DFT results

According to Boltzmann equation in the hybrid HSE06, Ge3P4 (P-43m) (temperature: 300) has an orientationally averaged κ_ph at T = 300 K from the BTE with HSE06 force constants of 24.67 W/mK, a smallest eigenvalue of κ_lat (HSE06, phonon BTE, T = 300 K) of 24.67 W/mK, an anisotropy factor κ_lat(max)/κ_lat(min) at T = 300 K from the BTE with the HSE06 hybrid functional of 1.00, an average phonon broadening relative to mode frequency at 300 K from the BTE with the HSE06 hybrid functional of 0.28 % and a relative coherence contribution to the lattice thermal conductivity at 300 K (BTE, HSE06) of 0.54 %.
According to Boltzmann equation in the hybrid HSE06, V2ScO6 (P2_1/c) (temperature: 300, grain: 50) (remark: without scattering by spins) has an orientationally averaged κ_ph at T = 300 K from the BTE with HSE06 force constants of 4.15 W/mK, a smallest eigenvalue of κ_lat (HSE06, phonon BTE, T = 300 K) of 3.42 W/mK, an anisotropy factor κ_lat(max)/κ_lat(min) at T = 300 K from the BTE with the HSE06 hybrid functional of 1.49 and an orientation-averaged phonon thermal conductivity at 300 K for a crystallite size of 50 nm, calculated with the HSE06 hybrid functional of 3.2 W/mK.